DFT results

Within PBEsol, A15 Ta₃Sb is found to have a D(E) averaged from about 0.2 eV below to about 0.2 eV above E_F of 0.346 states/eV per atom.
Within rSCAN, NbTaSi4 (F222) is found to have a D(E) averaged from about 0.2 eV below to about 0.2 eV above E_F of 0.278 states/eV per atom.
Within PBEsol, As2 P1 Pd4 Sb1 Sr2 (P4mm, tetragonal) is found to have a D(E) averaged from about 0.2 eV below to about 0.2 eV above E_F of 0.425 states/eV per atom.
Cu1 In1 Pd2 (P-6m2, hexagonal) was studied in PW91, where its D(E) averaged from about 0.2 eV below to about 0.2 eV above E_F equals 0.188 states/eV per atom and its average electron speed at the Fermi level equals 5.314 10⁵ m/s.
Within PBEsol, Al2 Ru1 (I4/mcm, tetragonal) (at 9 GPa) is found to have a D(E) averaged from about 0.2 eV below to about 0.2 eV above E_F of 0.374 states/eV per atom.
Within revPBE, Ni7Au (Fm-3m) is found to have a D(E) averaged from about 0.2 eV below to about 0.2 eV above E_F of 1.640 states/eV per atom, a spin polarization near the Fermi level of -80.62 % and a max. atomic spin moment m_s of 0.706 μB.
B1 Fe1 Ni1 P1 (Pm, monoclinic) was studied in LDA, where its D(E) averaged from about 0.2 eV below to about 0.2 eV above E_F equals 0.587 states/eV per atom.
Co3 Fe1 Mn1 Ni3 (P4mm, tetragonal) (-1% uniaxial strain along [110]) was studied in PBEsol, where its D(E) averaged from about 0.2 eV below to about 0.2 eV above E_F equals 1.232 states/eV per atom, its spin polarization near the Fermi level equals -1.40 %, its max. atomic spin moment m_s equals 2.638 μB, its elastic strain energy equals 1.100 meV atom⁻¹ and its uniaxial normal stress (compression negative) equals -2.926 GPa.